1. baddeleyite-type HfO2, N_{O}, 3-coordinate O site, mean O–Hf bond length 2.08 Å, spin-only moments 0 μB (charge +1) and 1 μB (charge 0): HSE06 (remark: one charge is never the lowest (negative U); a lower electronic state was found; from an extrapolated curve; such values missed their lab check) Franck–Condon energy E_FC in final charge state 0, from the ground-state geometry of initial charge state +1 4.26 eV